Computed values

r²SCAN+rVV10 on rev-vdW-DF2 geometries gives an ordered monolayer of the carboxylic acid C13H23F3O2 (R-COOH → RCOO* + H*, R = 12,12,12-trifluorododecyl, H* on a surface anion) on bare (0001)-oriented α-Al2O3 substrate (remark: not checked against measurements; a small difference, which magnifies errors) a reaction energy per additional molecule as coverage goes from 2.56 to 3.41 nm⁻² (negative if favourable) of -4.2 eV.
RPBE//rev-vdW-DF2 predicts that dissociation of adsorbed H2O into OH* and H* on Al-terminated RuAl(100) (remark: not checked against measurements) has a ΔEr (each adsorbed species calculated separately) of -0.93 eV.